Task: estimate the DFT (r2SCAN) result for heavily doped AlAs (F-43m) with 1.56% substitution of As by Te ([Te] = 3.4×10²⁰ cm⁻³) (neutral dopants on a regular lattice, r2SCAN cell of the dopant-free crystal) (remark: not checked against measurements).
Answer: mean linear lattice strain if the cell were freed 0.099 %, linear lattice strain per dopant density 2.89 Å³ and calculated change in the band gap from the dopants' lattice strain alone 0.004 eV